Computed values

[ωB97M-V//ωB97X-D3(BJ)] the gas-phase protolysis HfCl4 + HI → HfCl3I + HCl: ratio of the Eckart tunneling-corrected to the uncorrected rate constant for the highest TS at 100 °C = 1.1, ratio of the Eckart tunneling-corrected to the uncorrected rate constant for the highest TS at 200 °C = 1.1, ratio of the Eckart tunneling-corrected to the uncorrected rate constant for the highest TS at 300 °C = 1.1, ratio of the Eckart tunneling-corrected to the uncorrected rate constant for the highest TS at 400 °C = 1